Calculated properties

crystal	case	method	remark	nuclear quadrupole coupling constant C_Q of ⁷¹Ga [MHz]
amorphous Ga-Zn-O with Ga:Zn = 1:1	Ga atom (bonded to 4 O; 3.31 Å from the defect) at an O vacancy (charge +2; the missing O was bonded to 1 Ga and 3 Zn; nearest metals Zn at 2.0 Å, Zn at 2.3 Å, Zn at 2.5 Å, Ga at 3.2 Å and Ga at 3.2 Å)	HSE06 on r2SCAN geometries	such values missed their lab check; a learned potential made the glass; includes a lasting rearrangement of the glass	-29.3
amorphous InGaZnO4 (cooled at 3 K/ps)	Ga atom (bonded to 4 O; 2.96 Å from the defect) at interstitial H (charge -1; as H on metal; nearest metals Zn at 1.5 Å, Ga at 2.5 Å, Ga at 2.7 Å, In at 2.9 Å and Ga at 3.0 Å)	HSE06 on r2SCAN geometries	such values missed their lab check; a learned potential made the glass; usually not the lowest form at this charge; includes a lasting rearrangement of the glass	-13.5